When Zr2Sb (0 0 1) (I4/mmm) is calculated with DFT-r2SCAN, the r2SCAN activation energy for H2 dissociation from the gas phase is 0.18 eV, the r2SCAN H2* dissociation barrier is 0.49 eV, the r²SCAN transition state energy for dissociative chemisorption of H2 is 0.18 eV, the r2SCAN molecular adsorption energy of H2 is -0.31 eV and the H2 dissociated-state energy with the fragments next to each other (r2SCAN meta-GGA) is -0.27 eV.

When Na2SrO2 (P-3m1) is calculated with DFT-r2SCAN, the theoretical density is 3.66 g/cm3, the ΔE vs. competing phases is 16 meV per atom and the cohesion energy is 3.91 eV/atom.

We ran VASP (PBEsol with hybrid band edges) on 10^20 cm⁻³ Na-doped ZnTe from growth at 1000 °C and anion share 0.98 and found that its log10 hole carrier concentration (cm-3) is 18.23, its acceptor energy level is 0.0447 eV, its log₁₀ solid solubility (cm⁻³) is 19.06 and its supersaturation in energy terms is 0.156 eV.

When LaHCl (P4/nmm) is calculated with DFT-r2SCAN, the E_form is -1.5 eV/atom.

When UNi2Si2 (I4/mmm) is calculated with DFT-r2SCAN, the theoretical density is 9.15 g/cm3, the ΔE vs. competing phases is -94 meV per atom, the cohesion energy is 5.52 eV/atom and the electronic density of states at the Fermi level N(EF) is 0.56 per eV per atom.

When CdTe:As (20% CdSe, [As] = 10^17.3 cm⁻³, growth temperature 700 °C, anion share 0.1) is calculated with VASP (PBEsol with hybrid band edges), the log10 hole carrier concentration (cm-3) is 15.70, the acceptor energy level is 0.151 eV, the log₁₀ solid solubility (cm⁻³) is 18.63 and the supersaturation in energy terms is -0.389 eV.

We ran VASP (r2SCAN) on GaP:Zn ([Zn] = 1×10¹⁷ cm⁻³, ε = −0.18%) (remark: the next with an even envelope) and found that its energy separation to the next level is 8.29 meV.

When H2N–Si(O)–CH2–Si–H dimers is calculated with DFT-PBE, the sum of the strain and steric energies is 0.94 eV per dimer and the ionization energy EI is 3.57 eV.

When Al2O3: α-Al2O3 with 1 F and 2 O added, in charge state −1, structure e72425 is calculated with our DFT code (PBEsol), the energy difference ΔE with respect to the starting configuration is -0.73 eV.

We ran Quantum ESPRESSO (PBE, equivalent core) on the H2N-Si-Si-H surface dimer (ε = +1.5%) and found that its shift of the nitrogen 1s core level is -0.10 eV, its Si 2p core-level shift of the left atom is 0.64 eV and its Si 2p XPS shift of the right-hand atom is 0.19 eV.

When LaNi4Cu (P-6m2) is calculated with DFT-r2SCAN, the E_form is -0.2 eV/atom. As measured, LaNi4Cu (P6/mmm) has a formation enthalpy of -34.2 kcal/mol (298 K, aluminum solution calorimetry).

We ran VASP (HSE06) on an equimolar mixed monolayer of CH3, H and SH on +1%-strained Si(111) and found that its Eea is 3.79 eV.

We ran DFT-HSE06 on LuAlO3 (Pnma) and found that its calculated band gap is 7.8 eV.

We ran DFT-PBEsol on AcAlO3 (Pm-3m) (compare: mixture) and found that its V_PBEsol is 11.37 Å3/atom and its formation energy calculated with the PBEsol functional is -3.383 eV/atom.

We ran DD-r2SCANH with spin-orbit coupling on dolomite-type BaSn(BO3)2 and found that its calculated band gap is 7.7 eV.

When EuAlF5 (C2/m) is calculated with DFT-r2SCAN (remark: the magnetic order is undecided), the largest local moment is 6.82 μ_B, the saturation magnetization is 0.96 T and the energy of the lowest non-ferromagnetic order relative to the ferromagnetic state is 0.0 meV per magnetic atom.

When La2TiTeS4 (Pnma) is calculated with r2SCAN+rVV10, the net magnetic moment μ is 0.0 Bohr magnetons per atom.

When LiScO2 (R-3m) is calculated with DFT-r2SCAN, the E_form is -3.2 eV/atom.

We ran VASP (PBEsol with hybrid band edges) on Si with 30% Ge, doped with 10^18.65 cm⁻³ Al, grown at 900 °C with 10^−1.5 bar of hydrogen, annealed at 725 °C (remark: in holes, at the solubility limit) and found that its log10 doping limit (cm⁻³) is 19.48.

We ran DFT-r2SCAN on Sr3O(CO4) (Pnma) and found that its average volume per atom is 13 Å3/atom.

When Hf5Pt19 (21-30) (P-62m) is calculated with DFT-r2SCAN, the surface energy per unit area is 2.1 J m⁻².

When CsNa3TiO4 (Cmcm) is calculated with DFT-r2SCAN, the net magnetic moment μ is 0.0 Bohr magnetons per atom.

We ran DFT-r2SCAN on Sr2HgBr6 (R-3) and found that its conduction-band effective mass is 1.02 mₑ.

We ran DFT-r2SCAN on ZrPdAg (I4mm) and found that its net magnetic moment μ is 0.0 Bohr magnetons per atom.